Within DFT (PBEsol), NaLi2MoO4 in P-42c is found to have a theoretical band gap of 0.2 eV.
Co4 Cu1 Ni1 in P-6 was studied in hybrid DFT (HSE06), where its magnetic moment equals 1.4 μB/atom.
Within PET-OMat-S (machine-learned potential), Sr2Pd2Al in Fdd2 (+1% biaxial strain in the (001) plane) is found to have an energy relative to the unstrained cell of 1.355 meV/atom and a mean in-plane stress, positive in tension of 0.839 GPa.
Within PBEsol+DMFT, Fe2 Ge1 Mn4 Si1 in P-4m2 (-2.4% biaxial strain in the (001) plane) is found to have a largest lasting moment of a d shell in the paramagnet of 2.395 μB and a largest instantaneous moment of a d shell of 2.813 μB.